Within SevenNet-l3i5+D3(BJ) (machine-learned potential), Bi substituting for Mo (Bi_Mo) (next to 6 Te) in MoSeTe (space group P-6m2) (1/8 substitution) is found to have an energy of substitution of 2.92 eV. Hf substituting for Nb (Hf_Nb) in ordered Ta0.25Nb0.75N (space group P-6m2) (1/9 substitution) was studied in PET-MAD-S 1.6 (machine-learned potential), where its energy of substitution equals -0.85 eV. Nb substituting for Zr (Nb_Zr) in O2Zr (space group Ccce) (+2% biaxial strain in the (110) plane, 1/8 doping) was studied in PET-OMat-S (machine-learned potential), where its energy of substitution equals 3.41 eV. Sn substituting for Ti (Sn_Ti) (next to 2 C and 1 N) in CNTi4 (space group Cmmm) (1/16 substitution) was studied in GGA-PBEsol, where its energy of substitution equals 3.22 eV. Ge substituting for As (Ge_As) (next to 3 Ga and 1 In) in As2GaIn2Sb (space group P3m1) (1/8 substitution) was studied in LDA, where its energy of substitution equals 0.54 eV. Within GGA-PBE, B substituting for C (B_C) (site 1 of 3) in CSn (space group P3m1) (1/12 substitution) is found to have an energy of substitution of -1.29 eV. Hf substituting for Zr (Hf_Zr) in Cl3Zr (space group P63/mcm) (1/6 substitution) was studied in r2SCAN+rVV10 (remark: doubtful: it includes the strain energy of another functional's geometry), where its energy of substitution equals 0.25 eV. Ga substituting for Al (Ga_Al) (10-fold site) in Al4CuPt (space group R-3m) (1/16 substitution) was studied in GGA-PBEsol, where its energy of substitution equals 0.18 eV. Cr substituting for Ge (Cr_Ge) in ordered Ge0.5Si0.5O2 (space group P21/c) (1/8 substitution) was studied in GGA-PBE, where its energy of substitution equals -0.65 eV. Ge substituting for Bi (Ge_Bi) in Bi2O2Se (space group I4/mmm) (1/10 substitution) was studied in GGA-PBE (remark: doubtful), where its energy of substitution equals 1.02 eV. Y substituting for Hf (Y_Hf) (6-fold site) in Hf2S2SeTe (space group P3m1) (1/8 substitution) was studied in rVV10, where its energy of substitution equals -0.53 eV. Zn substituting for Ni (Zn_Ni) in AlCuNi (space group P3m1) (1/9 substitution) was studied in GGA-PBE, where its energy of substitution equals 0.09 eV. P substituting for S in a sheet of WSSe (1 in 12) was studied in GGA-PBE (remark: doubtful: it includes the strain energy of another functional's geometry), where its energy of substitution equals 1.87 eV. Within r²SCAN, Bi substituting for Ta (Bi_Ta) (site 2 of 2) in N2TaW (space group Pmm2) (1/6 substitution) is found to have an energy of substitution of 6.45 eV. Ge substituting for As (Ge_As) (site 5 of 6) in As6B5Ga (space group Cm) (1/18 substitution) was studied in GGA-PBE, where its energy of substitution equals 0.54 eV. Within r2SCAN+rVV10, F substituting for S (F_S) (next to 3 Hf) in HfS2Se2Sn (space group P3m1) (1/8 substitution) (remark: doubtful: it includes the strain energy of another functional's geometry) is found to have an energy of substitution of -1.37 eV.